Cu2Ag4Sc2B (#139); MS1 (remark: doubtful: it includes the strain energy of another functional's geometry); formation energy 0.04 eV per atom
YAuIn (P-62m), on the lattice of YPdIn; r²SCAN+rVV10+SOC (remark: doubtful); density of states within about 0.2 eV of the Fermi level 0.276 states/eV per atom
8H-SiC (P63mc), -1.5% uniaxial strain along [1-100]; PBEsol; static dielectric constant 10.5; vs experimental value: SiC (4H, P63mc): static permittivity = 10 (298 K, undoped)
rock-salt titanium monocarbide, -1.5% uniaxial strain along [001]; HSE06; lowest optical phonon at the zone centre (negative if imaginary) 520.8 cm⁻¹
ZrAg3Y3Te8 (#166); rMS-RPBEl; volume 30.8 Å³ per atom
Au5Cu (P4/mmm); PBEsol (remark: without LO-TO splitting); highest zone-center phonon 200 cm⁻¹
ordered Ba0.2Sr0.2Ca0.6Te (#8); MACE-MPA-0 (machine-learned potential); bulk modulus 34 GPa
Rb2AgInBr4 (P2/m); RS-DDH; calculated band gap 4.30 eV
ZnTi3C (#194); rMS-RPBEl; volume 14.2 Å³ per atom
Na2Ga2SSe3 (R3m); rVV10; formation energy -0.21 eV per atom
LaSe2 (lanthanum diselenide) (#71), +2.25% biaxial strain in the (010) plane, other dimensions held; r2SCAN; static dielectric constant 17.6
NiNbGe (#129); r2SCAN; calculated band gap 0.00 eV
AlPd2HfSr (#119); MACE-MPA-0 (machine-learned potential); shear modulus (Hill average) 25.60 GPa; Young's modulus (Hill average) 68.25 GPa; elastic constant C11 92.76 GPa; elastic constant C12 60.42 GPa; elastic constant C13 53.18 GPa; elastic constant C33 93.14 GPa
AlSr3O4F (#140); HSE06+BSE; refractive index at 589 nm with excitons 1.879
BiMgO3 (#148), +2% biaxial strain in the (10-10) plane; HISS (remark: without LO-TO splitting); highest zone-center phonon 642 cm⁻¹
chalcopyrite ZnSiSb2; HSE06; formation energy -0.03 eV per atom